Q: What does DFT (r2SCAN) give for Er3SiO4(SeO3)2F [Pnna, orthorhombic]?
A: The mean Bader charge on erbium atoms is 2.29 e, the mean Bader charge on silicon atoms is 3.31 e, the mean Bader charge on selenium atoms is 2.11 e, the mean Bader charge on oxygen atoms is -1.36 e and the mean Bader charge on fluorine atoms is -0.82 e.

Q: What does DFT (r2SCAN) give for CsBaPO4 [P21/m, monoclinic]?
A: The r2SCAN gap without SOC is 5.25 eV.